First-principles data

| Crystal | Space group | Case | Functional | Result |
|---|---|---|---|---|
| hexagonal Ti6HfAl | P-6m2 | - | PBEsol | lowest zone-center optical phonon frequency (negative if imaginary) 85.58 cm-1 |
| orthorhombic MoW3 | Immm | +2% isotropic strain within the (010) plane | r²SCAN | volume per atom 16.2 Å^3/atom |